Calculated properties

According to rev-vdW-DF2, an ordered monolayer of the thiol C18H38S (R-SH → RS* + ½ H2, R = octadecyl) on bare Al(111) (3.63 molecules per nm², 1 per cell) (remark: this kind of calculation missed its lab check) has a monolayer thickness d between the uppermost atoms of the uncoated substrate and of the molecules, neglecting H of 17.3 Å.

At the rev-vdW-DF2 level, an ordered monolayer of the sulfonic acid C8H18O3S (R-SO3H → RSO3* + H*, R = octyl, H* on a surface anion) on bare wurtzite ZnO(10-10) (2.98 molecules per nm², 1 per cell) (remark: this kind of calculation missed its lab check) shows a monolayer thickness d between the uppermost atoms of the uncoated substrate and of the molecules, neglecting H of 8.7 Å.

According to rev-vdW-DF2, an ordered monolayer of the phosphonic acid C6H6F9O3P (R-PO(OH)2 → RPO3H* + ½ H2, R = 1H,1H,2H,2H-perfluorohexyl) on bare (111)-oriented rhodium surface (grafting density 3.22 molecules/nm², 2 per simulation cell) (remark: this kind of calculation missed its lab check) has a monolayer thickness d between the uppermost atoms of the uncoated substrate and of the molecules, neglecting H of 10.1 Å.

According to rev-vdW-DF2, an ordered monolayer of the carboxylic acid C12H24O3 (R-COOH → RCOO* + H*, R = 11-hydroxyundecyl, H* on a surface anion) on clean rutile TiO2(110) (grafting density 5.23 molecules/nm², 2 per simulation cell) (remark: this kind of calculation missed its lab check; sensitive to the slab's thickness; not every molecule is bonded to the surface; protons moved, so the layer isn't quite the equation's product) has a monolayer thickness d between the uppermost atoms of the uncoated substrate and of the molecules, neglecting H of 15.5 Å.